First-principles data

ordered Sr₀.₂Ca₀.₈O in #12 by PBEsol, with HSE06's band energies -> momentum relaxation time of electrons 25 fs, electron mobility from full matrix elements, along the best axis 81 cm²/(V s), size of the Seebeck coefficient with 10¹⁸ electrons per cm³, by that model 480 μV/K, electrons' density-of-states mass on HSE06's bands 1.14 mₑ, weighted electron mobility, the mobility times the density-of-states mass to the power 3/2 94 cm²/(V s)
3R-ZrCl2 in R3m by PBEsol, with HSE06's band energies -> momentum relaxation time of electrons 40 fs, electron mobility from full matrix elements, along the best axis 100 cm²/(V s), size of the Seebeck coefficient with 10¹⁸ electrons per cm³, by that model 500 μV/K, electrons' density-of-states mass on HSE06's bands 1.87 mₑ, size of the Seebeck coefficient with 10¹⁸ holes per cm³, by that model 510 μV/K, holes' density-of-states mass on HSE06's bands 2.26 mₑ
CaIr₂P₂ in #154 by PBEsol, with HSE06's band energies (remark: not converged) -> momentum relaxation time of electrons 27 fs, electron mobility from full matrix elements, along the best axis 53 cm²/(V s), momentum relaxation time of holes 34 fs, hole mobility along c, where the crystal is tetragonal, trigonal or hexagonal 89 cm²/(V s), hole mobility from full matrix elements, along the best axis 89 cm²/(V s), electron mobility in the basal plane, where the crystal is tetragonal, trigonal or hexagonal 53 cm²/(V s)
CaHgO₂ in #166 by PBEsol, with HSE06's band energies (remark: not converged) -> momentum relaxation time of electrons 19 fs, electron mobility from full matrix elements, along the best axis 68 cm²/(V s), electron mobility in the basal plane, where the crystal is tetragonal, trigonal or hexagonal 68 cm²/(V s), weighted electron mobility, the mobility times the density-of-states mass to the power 3/2 180 cm²/(V s), electron mobility along c, where the crystal is tetragonal, trigonal or hexagonal 14 cm²/(V s)